{"formula": "Hf2SnPbO8 (hafnium tin lead oxide)", "sg": "C2", "xc": "rev-vdW-DF2", "E_form [eV/atom]": -2.56}
{"formula": "BaAuZnIn intermetallic", "sg": "R3m", "xc": "PET-OMAD-S (machine-learned potential)", "E_form [eV/atom]": -0.41}
{"formula": "TiV3CN3", "sg": "Pm-3m", "xc": "r²SCAN", "E_form [eV/atom]": -1.21}
{"formula": "InAl3P3As", "sg": "Pmm2", "xc": "LDA", "E_form [eV/atom]": -0.47}
{"formula": "MgCdZn3SSe4", "sg": "Cm", "xc": "LDA", "E_form [eV/atom]": -0.78}
{"formula": "MnAlSn intermetallic", "sg": "I4mm", "xc": "PBEsol", "E_form [eV/atom]": 0.01}
{"formula": "PtAlO2 (platinum aluminum oxide)", "sg": "R-3m", "xc": "RPA@r2SCAN", "E_form [eV/atom]": -2.20}
{"formula": "La2CoSn intermetallic", "sg": "R3m", "xc": "RPA@r2SCAN", "E_form [eV/atom]": -0.26}
{"formula": "LiTaF6 (lithium hexafluorotantalate)", "sg": "Fm-3m", "xc": "MS-B86bl", "E_form [eV/atom]": -3.08}
{"formula": "Ba2CaSeO6", "sg": "Fm-3m", "xc": "HSE06", "E_form [eV/atom]": -2.20}
{"formula": "SnHfSi2O8", "sg": "Cmm2", "xc": "LDA", "remark": "doubtful: it includes the strain energy of another functional's geometry", "E_form [eV/atom]": -2.91}
{"formula": "Ti3Au intermetallic", "sg": "I4/mmm", "xc": "OFR2", "E_form [eV/atom]": -0.24}
{"formula": "Ca2Rh3Mg intermetallic", "sg": "R-3m", "xc": "PBEsol", "E_form [eV/atom]": -0.36}
{"formula": "MnCoNiZn intermetallic", "sg": "F-43m", "xc": "MS-PBEl", "E_form [eV/atom]": -0.18}
{"formula": "K4Na4SOSe2", "sg": "I4mm", "xc": "TM", "remark": "doubtful: the cell isn't fully relaxed", "E_form [eV/atom]": -1.12}
{"formula": "WNi2 intermetallic", "sg": "P6/mmm", "xc": "r²SCAN", "E_form [eV/atom]": 0.01}
{"formula": "CaAgGaTe3", "sg": "Cm", "xc": "PBEsol", "E_form [eV/atom]": -0.55}
{"formula": "CaGaPO", "sg": "P3m1", "xc": "PBEsol+D3(BJ)", "E_form [eV/atom]": -1.67}
{"formula": "Sc6Co3RuNi2 intermetallic", "sg": "I4mm", "xc": "SevenNet-l3i5 (machine-learned potential)", "E_form [eV/atom]": -0.49}
{"formula": "GaAl3P2Sb2", "sg": "P-4m2", "xc": "r²SCAN", "E_form [eV/atom]": -0.43}
{"formula": "InGaNAs", "sg": "P3m1", "xc": "optB88-vdW", "E_form [eV/atom]": -0.04}
{"formula": "Pd3Mg2In intermetallic", "sg": "P-3m1", "xc": "PET-OMAD-S (machine-learned potential)", "E_form [eV/atom]": -0.68}
{"formula": "Pt3Si (platinum silicide)", "sg": "I4/mcm", "xc": "r²SCAN", "E_form [eV/atom]": -0.49, "experiment": "Pt3Si (phase not stated): formation enthalpy -211 kJ/mol (298 K)"}
{"formula": "NiRu intermetallic", "sg": "P4/mmm", "xc": "PBEsol", "E_form [eV/atom]": 0.16}
{"formula": "Rb2InGaH4 (rubidium indium gallium hydride)", "sg": "Amm2", "xc": "r²SCAN", "E_form [eV/atom]": -0.27}
{"formula": "Sn13C", "sg": "I-4m2", "xc": "HSE06", "E_form [eV/atom]": 0.30}
{"formula": "BaSWO6", "sg": "P3", "xc": "r²SCAN", "E_form [eV/atom]": -2.22}
{"formula": "cubic magnesium peroxide", "xc": "SCAN", "remark": "doubtful: it includes the strain energy of another functional's geometry", "E_form [eV/atom]": -1.99, "experiment": "formation enthalpy -148.9 kcal/mol (298 K)"}
{"formula": "Ca2PdO4 (calcium palladium oxide)", "sg": "Cmmm", "xc": "PBEsol", "E_form [eV/atom]": -2.06}
{"formula": "Mg2Si2Bi3Sb", "sg": "C2", "xc": "HSE06", "E_form [eV/atom]": 0.05}
{"formula": "HfLiNi intermetallic", "sg": "I4mm", "xc": "r2SCAN+rVV10", "E_form [eV/atom]": -0.01}
{"formula": "Mg3BeO4 (magnesium beryllium oxide)", "sg": "P63mc", "xc": "r²SCAN", "E_form [eV/atom]": -2.88}